First-principles data

Compound & Space group & System & Functional & Remark & Result \\
\hline
amorphous oxide of In and Ga in the atomic ratio 1:2 & - & 11 O atoms (those within 4 Å of the defect) at interstitial H (charge -1; as H on metal; nearest metals In at 1.8 Å, Ga at 2.3 Å, Ga at 2.5 Å, In at 3.0 Å and In at 3.1 Å) & r2SCAN & not checked against measurements; a learned potential made the glass; usually not the lowest form at this charge; without the cell's charged background, about 0.2 eV higher per unit of positive charge & average defect-induced change in the initial-state O 1s binding energy of the same atoms -0.20 eV \\
corundum (Al$_{2}$O$_{3}$) & - & $\mathrm{V_{O}}$-$\mathrm{C_{O}}$, net spin 1 μB at charge +1 and 0 μB at charge 0, in a metastable form at charge +1 & HISS & such values missed their lab check & vertical photoluminescence energy for electron capture at charge +1 3.38 eV; vertical photoionization energy for electron emission from charge state 0 6.07 eV; E$_{em}$ for hole capture at q = 0 (vertical, if radiative) 3.38 eV; vertical absorption energy for exciting a valence band electron to the defect at charge +1 6.06 eV \\
GaN & - & $\mathrm{N_{i}}$-$\mathrm{B_{Ga}}$, charge -1, Cs symmetry, local vibrational mode: the 3rd highest of 10, shared by the defect's N and B & r2SCAN & - & harmonic frequency ω 823 1/cm; mode wavenumber in the harmonic approximation (defect B as B-10 rather than B-11) 835 1/cm; harmonic vibrational frequency with the defect's ¹⁴N replaced by ¹⁵N 817 1/cm \\
non-crystalline HfO$_{2}$ carrying 6.7 fluorine atoms per nm² of surface & - & surface O atom (bonded to 3 Hf, and to Cl of the adsorbate; 2.6 Å below the adsorbate-free surface's top heavy atom) beside intact adsorbed ClF3, coverage 0.84 per nm² & HSE06 ΔSCF on r2SCAN+rVV10 geometries & its lab check passed, but had no case like this; one small patch, and a learned potential made the glass; the surface is metastable, as it has a lower form; partly dissociated, with a bond stretched by over 18%; at best metastable, as a reacted form is lower & O 1s BE (vs. E$_{vac}$ of the adsorbate-free surface, one-point calibration to experiment) 536.45 eV; O 1s binding energy shift relative to the substrate peak 0.82 eV \\
HfZrO4 & Pc & Ta on Hf's site next to interstitial O, polar orthorhombic phase, Hf and Zr in alternate (001) planes, charge -1, atom: O with 1 Ta at 2.04 Å, 2 Zr at 2.10 to 2.12 Å and 5 O at 2.29 to 2.52 Å, part of the defect & HSE06 ΔSCF on r2SCAN geometries & such values missed their lab check & O 1s binding energy minus its site-averaged value in the defect-free lattice -0.71 eV \\
TiB$_{2}$ & P6/mmm, no. 191 & point defect $\mathrm{Ga_{Ti}}$ & r2SCAN & not checked against measurements; may not be converged with the cell's size & Ga impurity formation energy, referenced to bulk Ga and bulk Ti 5.62 eV \\
H_i in a-InGaZnO$_{4}$ (quench rate 270 K/ps) & - & 168-atom sample no. 3 & HSE06 + transition-state theory with r2SCAN prefactors & a learned potential made the glass; the activation energy is too high, to judge by measurements & log10 of the diffusion pre-exponential factor D$_{0}$ in cm²/s, charge state +1, 100 to 400 °C -0.9 \\
WN & Pm$\bar{3}$m, no. 221 & V_W–Br complex & r2SCAN+rVV10 on rescaled r2SCAN geometries & not checked against measurements; the lowest interstitial has a host atom off its site, which may take a high barrier to reach; in the undisturbed crystal it would dissolve less, bind to vacancies much more strongly and perhaps move faster; the small cell strains the interstitial, raising its energy & log10 of the vacancy concentration per host atom required to trap 50% of the Br at 100 °C -63.7; log10 of the vacancy concentration per host atom required to trap 50% of the Br at 400 °C -35.3; log10 of the vacancy concentration per host atom required to trap 50% of the Br at 800 °C -22.2 \\
amorphous In-Ga-Zn oxide (In:Ga:Zn = 1:1:4) & - & Zn atom (bonded to 3 O and 1 H; to 4 O without the defect; 2.00 Å from the defect) at an O vacancy holding two H (charge +2; as one H on metal and a hydroxyl; the missing O was bonded to 2 In and 2 Zn; nearest metals In at 1.9 Å, Zn at 2.1 Å, Zn at 2.2 Å, Ga at 3.1 Å and In at 3.2 Å) & LAK on r2SCAN geometries & such values missed their lab check; a learned potential made the glass & ⁶⁷Zn quadrupole coupling constant (C_Q) 38.3 MHz \\
a single Al adatom on bare TaC(100) & - & - & rev-vdW-DF2 & the same calculation in r2SCAN+rVV10 missed its lab check on metal adatoms & adatom adsorption energy, E$_{ads}$ = E(slab+atom) − E(slab) − E(atom) -3.042 eV \\
Ge & - & point defect $\mathrm{Co_{Ge}}$, neutral, 1 unpaired electron, 1e20 defects/cm³ & r2SCAN + T-matrix and Boltzmann transport & this method missed its lab check; leaves out scattering by the defect's spin or reorientation & κ$_{lat}$ at 300 K with the defects modeled as pure mass disorder 59.6 W m⁻¹ K⁻¹; κ$_{lat}$ at 300 K with the defect modeled as a pure force-constant perturbation 33.8 W m⁻¹ K⁻¹ \\
β-Si$_{3}$N$_{4}$(0001) with respective NH$_{2}$ and NH surface densities of 6.0 and 6.0 nm⁻² & - & reaction N-AlMe(OiPr)* + N2H4 → N-Al(OiPr)(NHNH2)* + CH4 (co-reactant's ligand exchange; following N-H* + AlMe2(OiPr) → N-AlMe(OiPr)* + CH4; the grafted Al is bonded to one N and two NH2 of the surface), 1.50 nm² cell & rev-vdW-DF2//r2SCAN+rVV10 & r2SCAN+rVV10 missed its lab check on barriers; a lower path may exist & energy barrier relative to the adsorbed reactants 1.24 eV; barrier height measured from the separated reactants 0.75 eV; ΔE‡_rev (from an intermediate) 1.98 eV \\
clean (110) surface of tungsten & - & band of the antisymmetric Ru-C stretch of CH2 bonded to C and Ru (mixed with the skeletal bend at C bonded to three C and Ru; torsion of CH3 bonded to C; 2 modes per cell) at the reacting site after the step Ru(dmbd)(CO)3 → Ru(dmbd)(CO)2* + CO* (dmbd = 2,3-dimethylbutadiene), 1.1 nm² cell & rev-vdW-DF2 & not checked against measurements; the product may have lower forms & IR band intensity per simulation cell (electric field along the surface normal) 0.2 km/mol \\
interfacial C in the Ru(0001)/β-Si$_{3}$N$_{4}$(0001) coincidence-lattice supercell & - & one solute atom per 1.58 nm², matched at 25:3 surface cells, rotated by 30°, Si3N4 strained by 2.6% and 2.6% & RPBE & the same calculation in r2SCAN missed its lab check; an idealized interface, with no sites tried inside the Si3N4; the fracture surfaces are metastable & Rice-Wang change in work of separation per solute atom, solute on the Ru fracture surface (negative if embrittling) -0.36 eV \\
antipolar Pbca-HfO$_{2}$ with 6.25% of the host cations replaced by erbium and 1.56% of the oxygen sites left vacant to compensate & - & clamped to the polar phase's (111) plane at +2% biaxial strain, in its own lowest orientation, one quasi-random Hf30Er2O63 cell & r2SCAN+rVV10 & not checked against measurements & smallest pseudocubic lattice constant 5.084 Å; median of the three pseudocubic lattice parameters 5.106 Å; longest pseudocubic lattice parameter 5.265 Å \\
α-cristobalite SiO2(101) with 4.9 single silanols per nm² & - & reaction O-H* + Co(iPr-amd)2 → O-Co(iPr-amd)* + HiPr-amd (first ligand exchange; iPr-amd = N,N'-diisopropylacetamidinato), 1.63 nm² cell & r2SCAN+rVV10 & this method missed its lab check on barriers; a spin crossing wasn't calculated & E$_{TS}$ − E(separated reactants) -1.04 eV; E$_{b}$,rev referenced to the adsorbed products 0.92 eV; max(E$_{j}$ − E$_{i}$) over all states i and later states j of the reaction path, including the desorbed state 1.44 eV \\
Si(100)-(2×1), with one H on each dimer atom & - & etch step (*Si)SiI3 → *SiI + SiI2(g) (SiI2 leaving; once the site has reacted with 2 HI), 1.18 nm² cell & r2SCAN+rVV10 & may include the relief of strain in an etched pit & zero-point energy correction to ΔE$_{rxn}$, products separated -0.04 eV \\
a-InGaZnO (In:Ga:Zn = 10:1:1) & - & O atom (neighbours In at 2.11 Å (which has 5 O), In at 2.18 Å (5 O), In at 2.19 Å (5 O), In at 2.25 Å (6 O)), defect-free, quenched sample 7, 1 eV broadening, energy scale calibrated to ZnO's measured peak & r2SCAN with a full core hole & not checked against measurements; a learned potential made the glass & O K-edge σ$_{abs}$ at peak 1 of 3 0.89 Mb; O K-edge XAS peak cross-section (peak 2 of 3) 0.79 Mb; O K-edge absorption cross section at the 3rd of 3 peaks 0.83 Mb \\
initially bare α-MoO3(010), after adsorbing 7.0 HBr per nm² & - & 1.29 nm² cell & r2SCAN+rVV10 & a rebuilt layer, which a real surface needn't reach; the slab may be too thin & initial mean Bader charge of surface O later bonded to 1 added H -1.13 e; post-modification mean Bader charge of surface O bound to 1 added H -1.21 e; average initial length of the O–Mo back bonds left unbroken by the modification, for surface O atoms that bond to 1 added H 1.938 Å; mean O–Mo back-bond length after modification, intact back bonds of surface O bonded to 1 added H 1.934 Å \\
zinc-blende AlN doped with 18.8% Mg on the cation sublattice and compensated by 6.25% vacancies on the N sublattice & - & stress-free, one quasi-random Al39Mg9N45 cell & LDA & not checked against measurements & total energy relative to the wurtzite structure 101.0 meV per formula unit \\
amorphous In-Ga-Zn oxide (In:Ga:Zn = 2:1:3) & - & O atom (bonded to 1 In, 1 Ga and 2 Zn; 3.39 Å from the defect) at an O vacancy holding two H (charge +2; as one H on metal and a hydroxyl; the missing O was bonded to 1 Ga and 3 Zn; nearest metals Zn at 1.9 Å, Zn at 2.0 Å, Zn at 2.3 Å, Ga at 3.1 Å and Zn at 3.4 Å) & r2SCAN & such values missed their lab check; a learned potential made the glass & electric quadrupole coupling constant C_Q of the O-17 nucleus 1.82 MHz; asymmetry parameter of the nuclear quadrupole interaction 0.48 \\
O vacancy near the interface in HfO$_{2}$/SiO$_{2}$/Si(110) & - & 0.3 Å into the amorphous SiO2 from interface 2, the first interface of SiO2 with HfO2, at a site bonded to 1 Hf + 1 Si & HSE06 & one site in one model; includes a wider rearrangement of the stack; not converged with the cell's size; this method missed its lab check & effective Hubbard correlation energy U of the defect at charge +1 -1.57 eV \\
4H-SiC & - & $\mathrm{V_{Si}}$-$\mathrm{S_{C}}$, on the hexagonal site of C and the quasi-cubic site of Si, net spin 2 μB at charge 0 and 1 μB at charge -1 & r2SCAN & the spin is unsure; such values missed their lab check & structural relaxation energy of the q = 0 state from the atomic positions of the q = -1 state 0.29 eV; Huang–Rhys factor S for relaxation in charge state 0 from the geometry of charge state -1 4.4; energy of the effective phonon mode at charge 0, 1D configuration coordinate for the 0/-1 transition 54 meV; structural relaxation energy of the q = -1 state from the atomic positions of the q = 0 state 0.27 eV; Huang–Rhys factor S for relaxation in charge state -1 from the geometry of charge state 0 3.8; energy of the effective phonon mode at charge -1, 1D configuration coordinate for the 0/-1 transition 58 meV \\
gas-phase silylation Ni(EtCp)2 + SiH4 → Ni(EtCp)(SiH3) + EtCpH & - & EtCpH: 1-ethylcyclopentadiene & ωB97M-V//ωB97X-D3(BJ) & not checked against measurements & H(TS) − H(separated reactants) at 298 K on the triplet (S = 1) surface 164.5 kJ/mol \\
oxygen interstitial close to the amorphous HfO$_{2}$/amorphous InGaZnO$_{4}$ interface & - & 1.1 Å into the amorphous HfO2 from interface 2, bonded to 1 Hf + 1 O + 1 Zn at charge +2, bonded to 3 Hf at charge -2 & HSE06 & one site in one model; its depth differs with its charge; this method missed its lab check & A$_{iso}$(17O) of the atom with the highest spin population, q = +1 -47.9 MHz \\
zircon-type ZrSiO$_{4}$ & - & $\mathrm{V_{O}}$-$\mathrm{P_{Si}}$, charge -3, atom: P with 1 O at 1.68 Å and 1 Zr at 2.40 Å, part of the defect & r2SCAN & - & ground-state Bader charge of P 0.07 e \\
ZrSi2 & Cmcm & cleavage on the (101) plane, C49 structure, axes c < a < b, a cut that shares one atomic plane's atoms between the two sides, with Si outermost on one side and Zr and Si on the other & r2SCAN & not checked against measurements; may depend on the slab's thickness & relaxed cleavage energy (sum over both faces, 1×1 cell) 3.30 J/m2 \\
HCOOH* → HCOO* + H* on Cp-precovered Ru(10$\bar{1}$5) (1.8 Cp/nm²) & - & 1.69 nm² cell & optB88-vdW//rev-vdW-DF2 & the same calculation in rev-vdW-DF2 missed its lab check on clean surfaces' barriers; any barrier to entering the layer is left out & apparent activation energy relative to the gas-phase reactant -0.89 eV \\
amorphous In-Ga oxide (In:Ga = 2:1) & - & O atom (bonded to 3 In and 1 Ga; 3.93 Å from the defect) at an O vacancy (charge 0; the missing O was bonded to 4 In; nearest metals In at 1.7 Å, In at 1.9 Å, In at 2.3 Å, In at 2.4 Å and Ga at 3.5 Å) & r2SCAN & such values missed their lab check; a learned potential made the glass; it may ionize in a larger cell & electric quadrupole coupling constant C_Q of the O-17 nucleus -2.31 MHz; asymmetry parameter of the nuclear quadrupole interaction 0.50 \\
a single O adatom on bare anatase TiO2(101) & - & - & r2SCAN+rVV10 & - & nearest-neighbour distance to O at the preferred adsorption site 1.44 Å; height above the topmost atom of the clean surface at the most stable adsorption site 0.09 Å; atoms-in-molecules (AIM) charge at the lowest-energy site -0.54 e; abs(m$_{s}$) of the adatom from Hirshfeld partitioning, lowest-energy adsorption site 0.00 μ_B \\
reactant complex (RC) for InCl$_{3}$ + CH$_{3}$CH(CH$_{3}$)OH → In(CH$_{3}$CH(CH$_{3}$)O)Cl$_{2}$ + HCl (protolysis, gas phase) & - & singlet & ωB97X-D3(BJ) & - & H–Cl separation for the bond created by the reaction 2.93 Å; Mayer bond index of the H-Cl bond that the reaction creates 0.00 \\
gaseous GaCp3 & - & name: tris(cyclopentadienyl)gallium & binary-encounter-Bethe (BEB) theory on Hartree-Fock orbitals with an ωB97M-V threshold & not checked against measurements & electron-impact total ionization cross section (TICS) at 70 eV 35.6 Å²; electron-impact total ionization cross section (TICS) at 100 eV 34.5 Å²; electron-impact total ionization cross section (TICS) at 200 eV 27.4 Å²; electron-impact total ionization cross section (TICS) at 500 eV 16.2 Å²; electron-impact total ionization cross section (TICS) at 1000 eV 9.89 Å² \\